Calculated properties

[PET-OMat-S (machine-learned potential)] Mg₂SbBr [R3̄m]: elastic constant C11 = 63.36 GPa, elastic constant C12 = 26.87 GPa, elastic constant C13 = 16.30 GPa, elastic constant C33 = 52.84 GPa, elastic constant C44 = 3.05 GPa
[DFT-PBE] ordered Sc₀.₅Ga₀.₅N [R3̄m], at the lattice parameters of ScInN₂: elastic constant C11 = 239.2 GPa, elastic constant C12 = 57.54 GPa, elastic constant C13 = 3.74 GPa, elastic constant C33 = 278.0 GPa, elastic constant C44 = 15.17 GPa
[r2SCAN+rVV10] barium oxide [P4/nmm] (remark: doubtful: the cell is unstable against strain in DFT): elastic constant C11 = 70.39 GPa, elastic constant C12 = 121.7 GPa, elastic constant C13 = 10.23 GPa, elastic constant C33 = 64.44 GPa, elastic constant C44 = 16.33 GPa
[MACE-MPA-0 (machine-learned potential)] Ni3Cu3Sn2 [R3m]: elastic constant C11 = 210.0 GPa, elastic constant C12 = 114.2 GPa, elastic constant C13 = 80.82 GPa, elastic constant C33 = 239.6 GPa, elastic constant C44 = 19.76 GPa
[DFT-PBEsol] potassium niobium selenide KNbSe₃ [R3m] (remark: doubtful: the cell is unstable against strain in DFT): elastic constant C11 = 66.31 GPa, elastic constant C12 = 50.17 GPa, elastic constant C13 = 31.86 GPa, elastic constant C33 = 63.96 GPa, elastic constant C44 = -36.74 GPa
[PET-OMat-S (machine-learned potential)] Ti-W-Ag-Cu compound TiWAgCu [P4mm]: elastic constant C11 = 142.9 GPa, elastic constant C12 = 178.7 GPa, elastic constant C13 = 112.1 GPa, elastic constant C33 = 197.6 GPa, elastic constant C44 = 64.81 GPa
[SevenNet-l3i5 (machine-learned potential)] Ti-Rh-Cu-Al compound Ti₂Rh₅Cu₂Al₅ [P4mm]: elastic constant C11 = 174.0 GPa, elastic constant C12 = 175.4 GPa, elastic constant C13 = 171.0 GPa, elastic constant C33 = 185.3 GPa, elastic constant C44 = 69.45 GPa
[PET-OMat-S (machine-learned potential)] Fe5Co2Pt2Mn [P4/mmm]: elastic constant C11 = 235.9 GPa, elastic constant C12 = 116.2 GPa, elastic constant C13 = 177.3 GPa, elastic constant C33 = 125.8 GPa, elastic constant C44 = 104.7 GPa
[PET-OMAD-S (machine-learned potential)] Cd-Bi compound Cd₂Bi [P6₃/mmc]: elastic constant C11 = 51.66 GPa, elastic constant C12 = 70.63 GPa, elastic constant C13 = 36.50 GPa, elastic constant C33 = 101.0 GPa, elastic constant C44 = -8.84 GPa
[MACE-MPA-0 (machine-learned potential)] Ta-Al compound TaAl [P4/mmm], at the lattice parameters of VAl: elastic constant C11 = 519.8 GPa, elastic constant C12 = 144.3 GPa, elastic constant C13 = 200.8 GPa, elastic constant C33 = 394.4 GPa, elastic constant C44 = 144.4 GPa
[PET-OMAD-S (machine-learned potential)] ZnTeO₄ [F4̄3m]: elastic constant C11 = 63.99 GPa, elastic constant C12 = 60.81 GPa, elastic constant C44 = -2.67 GPa
[MACE-MPA-0 (machine-learned potential)] Pd2AuNiGe2 [P-6m2]: elastic constant C11 = 173.4 GPa, elastic constant C12 = 178.6 GPa, elastic constant C13 = 96.59 GPa, elastic constant C33 = 151.7 GPa, elastic constant C44 = 10.52 GPa
[PET-OMat-S (machine-learned potential)] Mn-Ag-Ga-Sn compound Mn₂Ag₄GaSn [R3̄m]: elastic constant C11 = 130.7 GPa, elastic constant C12 = 73.75 GPa, elastic constant C13 = 56.88 GPa, elastic constant C33 = 148.3 GPa, elastic constant C44 = 12.16 GPa
[PET-OMat-S (machine-learned potential)] ScBN2 [R-3m]: elastic constant C11 = 241.8 GPa, elastic constant C12 = 342.8 GPa, elastic constant C13 = 112.9 GPa, elastic constant C33 = 575.3 GPa, elastic constant C44 = -6.81 GPa
[rVV10] titanium aluminum iodide TiAlI₆ [R3] (remark: doubtful: the cell is unstable against strain in DFT): elastic constant C11 = 13.04 GPa, elastic constant C12 = 43.07 GPa, elastic constant C13 = 6.18 GPa, elastic constant C33 = 27.86 GPa, elastic constant C44 = 6.89 GPa
[PET-OMAD-S (machine-learned potential)] Os2MgZn4Ga [R-3m]: elastic constant C11 = 232.4 GPa, elastic constant C12 = 118.4 GPa, elastic constant C13 = 79.82 GPa, elastic constant C33 = 273.0 GPa, elastic constant C44 = -5.82 GPa